Computed values

[optB88-vdW] ordered ZrS₁.₅Te₀.₅ (P3m1): density of states within about 0.2 eV of the Fermi energy = 0.192 states/eV per atom